| compound | space group | case | functional | remark | result |
|---|---|---|---|---|---|
| Hf1 S1 Se3 Sn1 | P3m1 | neutral missing Se atom (site 3 of 3), 24-atom cell | DFT (PBE) | doubtful: the moment doesn't fit the electron count, so bands are partly filled on this k-mesh | net magnetic moment of the simulation cell (spin only) 1.448 μ_B; highest spin moment of any atom 0.467 μ_B |
| rock salt LiCl(001) surface | - | 15.4 Å film | PBE+D3 | - | E_surf 0.4 J/m^2 |
| MnP-type WP | Pnma | - | DFT (PBE) | - | E_form -0.4 eV atom⁻¹ |
| ordered Ge₀.₅Si₀.₅O₂ | Cmmm | N dopant on an O site (next to 2 Ge and 1 Si), under -1% of biaxial strain in the (001) plane ({001} on the underlying tetragonal axes), 3.12% N | DFT (PBEsol) | doubtful | highest spin moment of any atom 0.519 μ_B |